| Formula | Space group | System | Method | Remark | E_vac − EF [eV] |
|---|---|---|---|---|---|
| Mg-Zr-Pt compound MgZr2Pt | P4mm, tetragonal | (110) surface plane, 11.7 Å thick | PBEsol | - | 3.90 |
| Y-Sc-Ag-Cu compound YScAgCu | P4mm, tetragonal | (110) surface plane, 7.2 Å thick | PBEsol | - | 3.38 |
| Sc5GeTe4 | I4/m, tetragonal | (100) surface plane, 9.1 Å thick | optPBE-vdW | - | 3.52 |
| cobalt vanadium sulfide CoVS3 | P21/m, monoclinic | (100) surface plane, 11.6 Å thick | r2SCAN+rVV10 | - | 5.83 |
| Co-Pt-Cu compound Co4Pt2Cu | R-3m, rhombohedral | (11-20) surface plane, 3.9 Å thick | PBEsol | - | 4.95 |
| InSiS3 | - | neutral V(In) in a sheet, supercell size: 30 atoms | LAK | doubtful | 5.65 |
| Ti-Fe-Ga compound Ti3Fe2Ga | P4/mmm, tetragonal | (110) surface plane, 4.1 Å thick | optB88-vdW | - | 3.89 |
| Hf-Pt-Pd-Cu compound HfPtPdCu | I-4m2, tetragonal | (100) surface plane, 9.9 Å thick | r2SCAN | - | 4.44 |